DFT results

GGA-PBE predicts that the (010) facet of Ga2 Zr1 (Cmmm, #65) (13.0 Å film) has a surface energy per unit area of 1.19 J/m^2.
MACE-MPA-0 (machine-learned potential) gives Si on the N site (Si_N) (next to 1 Ga, 2 Mg and 1 Sn) in Ga1 Mg1 N4 Sc1 Sn1 (Pm, #6) (under +3.6% of biaxial strain in the (100) plane (on the ordered crystal's own axes), 1 in 16) an energy of substitution of 3.45 eV.
PBE+D3(BJ) predicts that a freestanding sheet of ordered W0.5Mo0.5Se2 (Pmma, #51) (1 layer) has an electron affinity χ of 3.67 eV.
GGA-PBE predicts that a neutral Te vacancy (V_Te) (next to 4 Mg) in Mg3 Mn1 Te4 (P-4m2, #115) (32-atom cell) has a net spin magnetisation per cell of 0.003 μB and a maximum local spin moment of 4.191 μB.
GGA-PBE predicts that the (11-20) surface of VCrMo2N4 (P-3m1) (5.6 Å film) (remark: doubtful) has a mean distance to the closest neighbouring atom of 1.964 Å, a film thickness (nucleus to nucleus) of 4.180 Å and a closest atom–atom distance of 1.855 Å.
r²SCAN gives Ge2 Mg1 O6 Zn1 (R3, #146) an electron effective mass of 0.30 m_0.
r2SCAN+D3(BJ) gives As substituting for S (site 3 of 7) in Mo4S7Se (P3m1) (14.3% As) (remark: doubtful) a net spin magnetisation per cell of 0.420 μB and a maximum local spin moment of 0.254 μB.
PBE+U gives Cl on the O site (Cl_O) (2-fold site) in tetragonal perovskite PbTiO3 (1 in 18) a net spin magnetisation per cell of 1 μB and a maximum local spin moment of 0.709 μB.
GGA-PBEsol predicts that the (110) surface of RuNiAl2 (P4/mmm) (8.4 Å film) has a density of states within about 0.2 eV of the Fermi energy of 0.544 states/eV per atom.
GGA-PBEsol gives the (10-10) facet of Cd1 S1 (P63/mmc, #194) (6.6 Å film) an IP of 5.65 eV. Experiment gives Cd1 S1 (P63mc) an ionisation energy of 7.21 eV.
r²SCAN gives P on the Te site (P_Te) (next to 3 Cd and 1 Hg) in Cd3 Hg2 Se2 Te3 (R3m, #160) (16.7% P) a cell length a of 4.448 Å, a c-axis lattice parameter of 55.58 Å, an average distance from the dopant site to its 4 nearest neighbors of 2.574 Å and a relative change in volume per atom of -3.425 %.
GGA-PBEsol gives a neutral Zn vacancy (V_Zn) in O8 Si1 Sn1 Zn4 (F-43m, #216) (28-atom cell) (remark: doubtful: the moment doesn't fit the electron count, so bands are partly filled on this k-mesh) a calculated largest gap near EF of 1.267 eV and a calculated electronic gap between occupied and empty levels of 0.000 eV.
GGA-PBE gives a substitutional Ti impurity (Ti_Nb) in Nb (1 in 32) a cell length a of 3.305 Å, an average distance from the dopant site to its 8 nearest neighbors of 2.869 Å and a relative change in volume per atom of -0.194 %.
GGA-PBE gives L12 Fe3Pt (Pm-3m) a density of states within about 0.4 eV of the Fermi energy of 1.103 states/eV per atom, a spin polarization near EF of -52.48 % and a maximum local spin moment of 2.693 μB. Experiment gives it an ordered moment of 2.7 μB (ordered fcc, for Fe).
GGA-PBE predicts that the (111) facet of Mo (5.4 Å film) has a density of states within about 0.2 eV of the Fermi energy of 1.277 states/eV per atom.
HSE06@PBE gives a freestanding sheet of ordered GaTe0.5Se0.5 an IP of 5.93 eV.